harmonic transition-state theory on optB88-vdW//rev-vdW-DF2 run on the reaction RuCl4* → RuCl3* + Cl* on Ru(0001) precovered with 23.6 B per nm², 1.02 nm² cell (remark: the same calculation in rev-vdW-DF2 missed its lab check on clean surfaces' barriers; the layer has a lower arrangement that the search missed; the barrier may be far too high, as the path may not begin at the reactant's lowest pose; the layer rearranges into a higher form than its reference, and a lower one may exist; the search may have missed a lower arrangement of the layer; may be too fast, as any rise to the separated fragments isn't counted) finished: log10 of the reactive uptake coefficient per gas-surface collision at T = 300 °C = 0.0